{"formula": "Ba4O3", "sg": "R-3m", "xc": "rev-vdW-DF2", "mass per unit volume [g/cc]": 5.51, "energy relative to competing phases [meV per atom]": 46, "N(E_F) [per eV per atom]": 0.43}
{"formula": "Al₈Be₇N₂₄ReSi₈", "sg": "P1", "xc": "r2SCAN", "mass per unit volume [g/cc]": 3.85, "energy relative to competing phases [meV per atom]": 156, "crystal binding energy relative to isolated atoms [eV/atom]": 5.75}
{"formula": "Ba2HfO4", "sg": "Pbam", "xc": "r2SCAN+rVV10", "mass per unit volume [g/cc]": 7.38, "energy relative to competing phases [meV per atom]": 145, "crystal binding energy relative to isolated atoms [eV/atom]": 6.56}
{"formula": "PdTa", "sg": "P4/nmm", "xc": "r2SCAN", "mass per unit volume [g/cc]": 14.57, "energy relative to competing phases [meV per atom]": -11, "crystal binding energy relative to isolated atoms [eV/atom]": 6.37, "N(E_F) [per eV per atom]": 0.48}
{"formula": "As₂MgZn₂", "sg": "P3̄m1", "xc": "r2SCAN+rVV10", "mass per unit volume [g/cc]": 5.41, "energy relative to competing phases [meV per atom]": -28, "crystal binding energy relative to isolated atoms [eV/atom]": 2.69}
{"formula": "Al₂₄SbTi₇", "sg": "P4/mmm", "xc": "r2SCAN", "mass per unit volume [g/cc]": 3.57, "energy relative to competing phases [meV per atom]": 88, "crystal binding energy relative to isolated atoms [eV/atom]": 4.11, "N(E_F) [per eV per atom]": 0.26}
{"formula": "YMgCo2Ni2", "sg": "Imm2", "xc": "r2SCAN", "mass per unit volume [g/cc]": 6.74, "energy relative to competing phases [meV per atom]": 29, "crystal binding energy relative to isolated atoms [eV/atom]": 4.29, "N(E_F) [per eV per atom]": 0.43}
{"formula": "BiCu₂KS₃", "sg": "P1̄", "xc": "r2SCAN+rVV10", "mass per unit volume [g/cc]": 5.13, "energy relative to competing phases [meV per atom]": 43, "crystal binding energy relative to isolated atoms [eV/atom]": 3.58}
{"formula": "ClCs₂HO", "sg": "P2₁/m", "xc": "r2SCAN+rVV10", "mass per unit volume [g/cc]": 4.22, "energy relative to competing phases [meV per atom]": 31, "crystal binding energy relative to isolated atoms [eV/atom]": 3.40}
{"formula": "Na₂GeO₃ (sodium germanate)", "sg": "Cmc2₁", "xc": "r2SCAN", "mass per unit volume [g/cc]": 3.37, "energy relative to competing phases [meV per atom]": -57, "crystal binding energy relative to isolated atoms [eV/atom]": 4.36, "lab value": "density 3.31 g/cm³ (orthorhombic)"}
{"formula": "Ge₁₂NRh₆Ru₂Y₂", "sg": "Cmm2", "case": "spin polarisation off", "xc": "r2SCAN", "mass per unit volume [g/cc]": 8.00, "crystal binding energy relative to isolated atoms [eV/atom]": 5.05, "N(E_F) [per eV per atom]": 0.239}
{"formula": "C₆TaV₅", "sg": "C2/m", "xc": "PBEsol", "mass per unit volume [g/cc]": 7.68, "energy relative to competing phases [meV per atom]": 85, "N(E_F) [per eV per atom]": 0.49}
{"formula": "CuIn₂Sc", "sg": "I4/mmm", "xc": "r2SCAN", "mass per unit volume [g/cc]": 7.24, "energy relative to competing phases [meV per atom]": 11, "crystal binding energy relative to isolated atoms [eV/atom]": 3.56, "N(E_F) [per eV per atom]": 0.29}
{"formula": "CdMnI4", "sg": "C2/m", "xc": "r2SCAN+rVV10", "mass per unit volume [g/cc]": 5.35, "energy relative to competing phases [meV per atom]": 4, "crystal binding energy relative to isolated atoms [eV/atom]": 2.50}
{"formula": "CdRb₂Se₄Si", "sg": "I4̄2m", "xc": "r2SCAN", "mass per unit volume [g/cc]": 4.41, "energy relative to competing phases [meV per atom]": 19, "crystal binding energy relative to isolated atoms [eV/atom]": 3.20}
{"formula": "O₁₆SiZr₇", "sg": "P1", "xc": "r2SCAN", "mass per unit volume [g/cc]": 5.58, "energy relative to competing phases [meV per atom]": 95, "crystal binding energy relative to isolated atoms [eV/atom]": 7.31}